Computed values

We ran BEEF-vdW, on RPBE's structures on a (111)-oriented surface of cubic double perovskite Ba<sub>2</sub>ZnWO<sub>6</sub> (slab: large) and found that its BEEF-vdW-computed energy of adsorption for OH is 0.74 eV.
We ran BEEF-vdW, on RPBE's structures on the (100) surface of lautite (CuAsS) (space group Pnma) and found that its BEEF-vdW-computed energy of adsorption for OH is 0.90 eV, its BEEF-vdW-computed energy of adsorption for OOH is 4.01 eV and its OH adsorption energy minus OOH adsorption energy using the BEEF-vdW functional is -3.11 eV.
When a (103) slab of samarium copper silicide SmCu2Si2 (space group I4/mmm) is calculated with BEEF-vdW, on RPBE's structures, the BEEF-vdW-computed energy of adsorption for OH is -1.04 eV, the E<sub>ads</sub>(Cl) from BEEF-vdW is -1.48 eV and the BEEF-vdW adsorption energy of Cl relative to that of OH is -0.44 eV.
When the (221) surface of Li3Pd5 (space group Cmmm) (slab: large) is calculated with BEEF-vdW, on RPBE's structures, the BEEF-vdW-computed energy of adsorption for OH is -0.83 eV.
We ran BEEF-vdW, on RPBE's structures on a (110)-oriented surface of CsCl-type AuZn and found that its BEEF-vdW-computed energy of adsorption for OH is -0.04 eV, its E<sub>ads</sub>(Cl) from BEEF-vdW is -0.72 eV and its BEEF-vdW adsorption energy of Cl relative to that of OH is -0.68 eV.
We ran BEEF-vdW, on RPBE's structures on a (132)-oriented surface of Ca<sub>2</sub>AuZn<sub>5</sub> (space group Cmcm, No. 63) (remark: relaxed again to a volume 9% larger than its try's) and found that its BEEF-vdW-computed energy of adsorption for OH is -1.67 eV, its E<sub>ads</sub>(Cl) from BEEF-vdW is -2.25 eV and its BEEF-vdW adsorption energy of Cl relative to that of OH is -0.59 eV.